First-principles data

* iron cobalt germanide (Fe$_{12}$CoGe$_3$) (space group No. 221): DFT-r2SCAN net magnetic moment μ 2.06 μB per atom
* PuBrF$_2$ (space group No. 63): DFT-r2SCAN net magnetic moment μ 1.25 μB per atom
* aluminum chromium oxide (Al$_4$Cr$_2$O$_9$) (space group No. 165): r2SCAN+U net magnetic moment μ 0.00 μB per atom
* omega-elemental iron: DFT-r2SCAN net magnetic moment μ 2.81 μB per atom; vs observed: Fe (Im-3m): saturation moment per atom = 2.221 μB
* intermetallic NiPt$_7$Cu$_4$ (space group No. 164): DFT-r2SCAN net magnetic moment μ 0.14 μB per atom
* PbCuP$_2$O$_7$ (space group No. 14): r2SCAN+U net magnetic moment μ 0.00 μB per atom
* copper aluminum chloride (CuAlCl$_5$) (space group No. 15): r2SCAN+rVV10 net magnetic moment μ 0.00 μB per atom
* FeI$_2$F$_2$ (space group No. 65): r2SCAN+U+rVV10 net magnetic moment μ 0.00 μB per atom
* FePdTeO$_6$ (space group No. 102): r2SCAN+U net magnetic moment μ 0.44 μB per atom
* potassium lead cobalt chloride (KPbCo$_2$Cl$_8$) (space group No. 148): r2SCAN+U+rVV10 net magnetic moment μ 0.56 μB per atom
* europium rhodium iridium silicide (EuRhIrSi$_2$) (space group No. 119): DFT-r2SCAN net magnetic moment μ 0.00 μB per atom
* Y2Zn3Sn (space group Fmmm): DFT-r2SCAN net magnetic moment μ 0.05 μB per atom
* rubidium cobalt palladium bromide (RbCo$_2$PdBr$_8$) (space group No. 2): r2SCAN+U+rVV10 net magnetic moment μ 0.42 μB per atom
* silver copper oxide (Ag$_2$CuO$_2$) (space group No. 71): DFT-r2SCAN net magnetic moment μ 0.00 μB per atom
* cesium sodium silver fluoride (Cs$_3$Na$_2$AgF$_9$) (space group No. 164): DFT-r2SCAN net magnetic moment μ 0.07 μB per atom
* rubidium americium iodide (RbAmI$_6$) (space group No. 2): r2SCAN+rVV10 net magnetic moment μ 0.75 μB per atom
* cesium americium sulfide (CsAmS$_2$) (space group No. 166): r2SCAN+rVV10 net magnetic moment μ 1.50 μB per atom
* CeFe(PO₄)₂ (space group P-3): r2SCAN+U net magnetic moment μ 0.00 μB per atom
* barium strontium platinum oxide (Ba$_3$SrPt$_2$O$_9$) (space group No. 164): DFT-r2SCAN net magnetic moment μ 0.13 μB per atom
* C$_{18}$H$_{32}$Cl$_2$CoN$_{12}$O$_4$ (space group No. 2): r2SCAN+rVV10 net magnetic moment μ 0.04 μB per atom
* manganese cobalt carbide (Mn$_2$Co$_6$C) (space group No. 225): DFT-r2SCAN net magnetic moment μ 1.57 μB per atom
* KCu(CO$_3$)F (space group No. 26): DFT-r2SCAN net magnetic moment μ 0.00 μB per atom
* α-iron(II) sulphate (space group No. 63): r2SCAN+U net magnetic moment μ 0.00 μB per atom
* MnFe (space group Pmma): DFT-r2SCAN net magnetic moment μ 0.00 μB per atom
* silver bismuth fluoride (Ag$_4$BiF$_8$) (space group No. 166): DFT-r2SCAN net magnetic moment μ 0.08 μB per atom
* calcium tin oxide (Ca$_5$Sn$_3$O) (space group No. 140): DFT-r2SCAN net magnetic moment μ 0.05 μB per atom
* titanium cobalt gallium germanide (Ti$_4$Co$_8$Ga$_3$Ge) (space group No. 166): DFT-r2SCAN net magnetic moment μ 0.00 μB per atom
* Li4CrW2SbO12 (space group P1): r2SCAN+U net magnetic moment μ 0.00 μB per atom
* intermetallic Fe$_3$PdAl$_4$ (space group No. 10): DFT-r2SCAN net magnetic moment μ 0.00 μB per atom
* copper tin oxide (Cu$_6$SnO$_8$) (space group No. 225): DFT-r2SCAN net magnetic moment μ 0.00 μB per atom
* Rb2NaVI6 (space group C2/m): r2SCAN+U+rVV10 net magnetic moment μ 0.20 μB per atom
* GaAl2VO6 (space group R3): r2SCAN+U net magnetic moment μ 0.00 μB per atom